First-principles data

tetragonal sodium calcium manganese silicide NaCa₃Mn₈Si₈ in P4/mmm / PBEsol / density ρ 4.34 g/cm3 / decomposition energy (negative if stable) 154 meV atom⁻¹ / density of states at the Fermi level 0.44 per eV per atom
monoclinic bismuth vanadium oxide Bi₂VO₄ in P2/m / r²SCAN+U+rVV10 (remark: the magnetic order is undecided) / magnetic moment per atom 0.18 Bohr magnetons per atom
monoclinic CaO₆P₂Ti in P2₁ / r²SCAN+U / calculated E_g^dir 0.67 eV
monoclinic Bi₂Ru₂SiSr in P2₁/m / r²SCAN / density ρ 8.58 g/cm3 / decomposition energy (negative if stable) 83 meV atom⁻¹ / cohesive energy (E_coh) 4.43 eV/atom / density of states at the Fermi level 0.55 per eV per atom
orthorhombic gold fluoride AuF₂ in Immm / HSE06 / calculated band gap E_g 2.68 eV
orthorhombic cerium manganese cobalt boride Ce₂Mn₃CoB₁₂ in Pmm2 / r²SCAN / shear modulus μ 187.7 GPa / Young modulus 436 GPa
tetragonal strontium aluminum oxide Sr₃Al₂O₆ in I4/mmm / r²SCAN / density ρ 4.83 g/cm3 / decomposition energy (negative if stable) 43 meV atom⁻¹ / cohesive energy (E_coh) 5.86 eV/atom
Lu2VO5 in P21/m / r²SCAN+U / V/N 12.6 Å3/atom